Computed values

Q: What does ωB97X-D3(BJ) give for gaseous Se(tBu)2⁻ (doublet, in loosely held pieces, anion of: bis(tert-butyl)selenium) (remark: the ion is at best metastable)?
A: The minimum interatomic separation between Se and C is 1.978 Å.

Task: estimate the ωB97X-D3(BJ) result for gaseous SeMe(NHtBu)⁻ (doublet, in loosely held pieces, anion of: (tert-butylamido)(methyl)selenium) (remark: the ion is at best metastable).
Answer: minimum interatomic separation between Se and C 1.966 Å and interatomic distance d(Se-N) 3.730 Å